When an O atom (neighbours Ga at 1.83 Å (which has 4 O), Ga at 1.86 Å (3 O), Zn at 1.97 Å (4 O); 3.02 Å from the defect) at an O vacancy (charge 0; the missing O was bonded to 1 In, 1 Ga and 1 Zn; nearest metals Zn at 1.3 Å, Ga at 2.0 Å, In at 2.4 Å, Ga at 3.2 Å and Ga at 3.5 Å) in amorphous InGaZnO$_4$ generated with a cooling rate of 270 K/ps (1 eV smearing, energy calibration from the experimental ZnO peak position) is calculated with LAK with a full core hole on r2SCAN geometries (remark: such values missed their lab check; a learned potential made the glass), the onset of the O K-edge absorption (where the cross-section reaches 0.25 Mb) is 531.98 eV, the centroid of the O K-edge absorption (over 528 to 548 eV) is 538.70 eV, the peak energy of the O K-edge absorption (1st of 2 peaks) is 535.8 eV and the peak energy of the O K-edge absorption (2nd of 2 peaks) is 537.4 eV.
We ran r2SCAN with a full core hole on an O atom (neighbours Ga at 1.87 Å (which has 5 O), Ga at 1.89 Å (4 O), In at 2.12 Å (5 O)) in non-crystalline In–Ga–Zn oxide with [In]:[Ga]:[Zn] = 2:1:1 (no defects, quench #2, broadening = 1 eV, energy calibrated to expt. ZnO peak) (remark: such values missed their lab check; a learned potential made the glass) and found that its onset of the O K-edge absorption (where the cross-section reaches 0.25 Mb) is 532.62 eV, its centroid of the O K-edge absorption (over 528 to 548 eV) is 538.48 eV and its peak energy of the O K-edge absorption (the only peak) is 534.9 eV.